ωB97X-D3(BJ) gives the transition state of the gas-phase protolysis Ir(CH2CHCHCH2)Cp + HCOOH → Ir(CH2CHCHCH2)(HCOO) + CpH (singlet path) a H-C distance (forming bond) of 1.40 Å and a H-C Mayer bond order (forming bond) of 0.46. ωB97X-D3(BJ) predicts that the TS of the protolysis W(CH3)4(OH)2(g) + H2O(g) → W(CH3)3(OH)3(g) + CH4(g) (singlet path) has a H-C distance (forming bond) of 1.36 Å and a H-C Mayer bond order (forming bond) of 0.46.